DFT results

baddeleyite (ZrO2), Si replacing Zr next to a native O interstitial (Si_Zr–O_i)
functional: HSE06
remark: the host may rearrange around Si_Zr–O_i(+2)
binding energy ((Si_Zr–O_i)^{2+} from Si_Zr^{0} + O_i^{2+}, > 0 is attractive): 1.02 eV

α-quartz SiO2, Mg replacing Si next to Mg replacing Si (MgSi–MgSi)
functional: HSE06
remark: Mg_Si–Mg_Si can rearrange into a lower defect
binding energy (EF at midgap, > 0 is attractive): -0.25 eV

m-HfO2, Ba replacing Hf next to interstitial H (Ba_Hf–H_i)
functional: HSE06
remark: the host may rearrange around Ba_Hf–H_i(+1); the host may rearrange around Ba_Hf(+1); a lower state of Ba_Hf(+1) may be missing
binding energy (Fermi level at the host's own trapped hole's level, > 0 is attractive): -0.15 eV

HfZrO4 [Pc], Al replacing Hf next to C replacing O (AlHf–CO), chemically ordered alloy
functional: HSE06
remark: the host may rearrange around C_O(+4)
binding energy ((Al_Hf–C_O)^{3+} from Al_Hf^{-} + C_O^{4+}, > 0 is attractive): 2.82 eV

wurtzite GaN [P63mc], Si replacing Ga next to Sn replacing Ga (SiGa–SnGa)
functional: r2SCAN
binding energy ((Si_Ga–Sn_Ga)^{2+} from Si_Ga^{+} + Sn_Ga^{+}, > 0 is attractive): -0.42 eV

alpha-Al2O3 [R-3c], Hf on Al's site next to a vacancy of O
functional: r2SCAN
binding energy ((Hf_Al–V_O)^{3+} from Hf_Al^{+} + V_O^{2+}, > 0 is attractive): -1.06 eV
binding energy ((Hf_Al–V_O)^{2+} from Hf_Al^{+} + V_O^{+}, > 0 is attractive): -0.15 eV
binding energy ((Hf_Al–V_O)^{+} from Hf_Al^{+} + V_O^{0}, > 0 is attractive): 0.58 eV
binding energy ((Hf_Al–V_O)^{0} from Hf_Al^{0} + V_O^{0}, > 0 is attractive): 1.90 eV
binding energy ((Hf_Al–V_O)^{-} from Hf_Al^{-} + V_O^{0}, > 0 is attractive): 2.88 eV
binding energy ((Hf_Al–V_O)^{2-} from Hf_Al^{-} + V_O^{-}, > 0 is attractive): 3.36 eV

HfSiO4 [I41/amd], antisite Si on the Hf sublattice next to Y replacing Hf (SiHf–YHf)
functional: PBE0
remark: the host may rearrange around Si_Hf–Y_Hf(+1); the host may rearrange around Si_Hf(+2)
binding energy ((Si_Hf–Y_Hf)^{+} from Si_Hf^{2+} + Y_Hf^{-}, > 0 is attractive): 0.85 eV

monoclinic Ga2O3, Fe replacing Ga next to Mg replacing Ga (FeGa–MgGa)
functional: r2SCAN
binding energy ((Fe_Ga–Mg_Ga)^{+} from Fe_Ga^{+} + Mg_Ga^{0}, > 0 is attractive): 0.80 eV
binding energy ((Fe_Ga–Mg_Ga)^{0} from Fe_Ga^{0} + Mg_Ga^{0}, > 0 is attractive): 0.83 eV
binding energy ((Fe_Ga–Mg_Ga)^{-} from Fe_Ga^{0} + Mg_Ga^{-}, > 0 is attractive): 0.05 eV

InGaZnO4 [P2/m], F replacing O next to Sn replacing Ga (FO–SnGa), chemically ordered alloy
functional: HSE06
binding energy (EF at the VBM, > 0 is attractive): -0.80 eV
binding energy (EF at midgap, > 0 is attractive): -0.80 eV
binding energy (EF at the CBM, > 0 is attractive): -0.29 eV
binding energy (neutral defects, > 0 is attractive): -0.29 eV

3C-SiC [F-43m], B replacing C next to a vacancy on the Si sublattice (BC–VSi)
functional: r2SCAN
remark: B_C–v_Si(-1) can rearrange into a lower defect; v_Si can rearrange into a lower defect
binding energy ((B_C–V_Si)^{-} from B_C^{-} + V_Si^{0}, > 0 is attractive): 1.33 eV